According to EAM (force field), Co2AgCu (space group P4mm, no. 99) (remark: without LO-TO splitting) has a highest optical phonon frequency at Γ of 271 cm^-1.
According to SevenNet-l3i5 (machine-learned potential), Mn2IrCoGe2 (space group P-6m2, no. 187) (remark: without LO-TO splitting) has a highest optical phonon frequency at Γ of 265 cm^-1.
At the SevenNet-0 (machine-learned potential) level, CoMnAs2 (space group Pmn21, no. 31) (remark: without LO-TO splitting) shows a highest optical phonon frequency at Γ of 261 cm^-1.
At the MACE-MPA-0 (machine-learned potential) level, Mg3Sn (space group P63/mmc) (remark: without LO-TO splitting) shows a highest optical phonon frequency at Γ of 215 cm^-1.
According to MACE-MPA-0+D3(BJ) (machine-learned potential), W2MoS4Se2 (space group Cm, no. 8) (remark: without LO-TO splitting) has a highest optical phonon frequency at Γ of 431 cm^-1.
According to GGA-PBEsol, Nb4CN (space group P21/m) (remark: without LO-TO splitting) has a highest optical phonon frequency at Γ of 644 cm^-1.
According to PBE+D3(BJ), BiSbSeTe2 (space group R3m) (remark: without LO-TO splitting) has a highest optical phonon frequency at Γ of 170 cm^-1.
According to EAM (force field), Ni3Al4 (space group C2/m) (remark: without LO-TO splitting) has a highest optical phonon frequency at Γ of 374 cm^-1.
At the PET-OMAD-S+D3(BJ) (machine-learned potential) level, YSc2N3 (space group I4/mmm, no. 139) (remark: without LO-TO splitting) shows a highest optical phonon frequency at Γ of 617 cm^-1.
At the PET-OMat-S (machine-learned potential) level, Ti2SiTe6 (space group C2/m, no. 12) (remark: without LO-TO splitting) shows a highest optical phonon frequency at Γ of 270 cm^-1.
According to GGA-PBEsol, TiAlN2 (space group P3m1, no. 156) (remark: without LO-TO splitting) has a highest optical phonon frequency at Γ of 672 cm^-1.
At the MACE-MPA-0 (machine-learned potential) level, ZrTiSi2 (space group P21/m) (remark: without LO-TO splitting) shows a highest optical phonon frequency at Γ of 376 cm^-1.
According to GGA-PBE, In5P4As (space group R3m) (remark: without LO-TO splitting) has a highest optical phonon frequency at Γ of 316 cm^-1.
According to PET-MAD-S 1.6 (machine-learned potential), Pb5SSe2Te2 (space group R3m, no. 160) (remark: without LO-TO splitting) has a highest optical phonon frequency at Γ of 205 cm^-1.
According to rev-vdW-DF2, SnPtS4 (space group P2/m) (remark: without LO-TO splitting) has a highest optical phonon frequency at Γ of 329 cm^-1.
At the GGA-PBEsol level, Ti2Pt2GeSi (space group R3m, no. 160) (remark: without LO-TO splitting) shows a highest optical phonon frequency at Γ of 326 cm^-1.
According to PET-OMAD-S (machine-learned potential), HfZrN2 (space group P-6m2, no. 187) (remark: without LO-TO splitting) has a highest optical phonon frequency at Γ of 636 cm^-1.
At the SevenNet-l3i5+D3(BJ) (machine-learned potential) level, In2GaSe2S (space group Cm, no. 8) (remark: without LO-TO splitting) shows a highest optical phonon frequency at Γ of 282 cm^-1.
According to PET-OMAD-S (machine-learned potential), Ge3SSeTe (space group Cm, no. 8) (remark: without LO-TO splitting) has a highest optical phonon frequency at Γ of 224 cm^-1.
At the MACE-MPA-0 (machine-learned potential) level, Ta4RuNi (space group I422) (remark: without LO-TO splitting) shows a highest optical phonon frequency at Γ of 227 cm^-1.
According to MACE-MPA-0+D3(BJ) (machine-learned potential), H4CdZnO4 (space group P2/m, no. 10) (remark: without LO-TO splitting) has a highest optical phonon frequency at Γ of 3715 cm^-1.
According to PET-OMAD-S (machine-learned potential), AgCu2Sn (space group Pmn21) (remark: without LO-TO splitting) has a highest optical phonon frequency at Γ of 193 cm^-1.
At the PET-OMAD-S (machine-learned potential) level, HfSnS4 (space group Imma, no. 74) (remark: without LO-TO splitting) shows a highest optical phonon frequency at Γ of 328 cm^-1.
At the SevenNet-l3i5 (machine-learned potential) level, Ga3Al2P4As (space group Imm2) (remark: without LO-TO splitting) shows a highest optical phonon frequency at Γ of 399 cm^-1.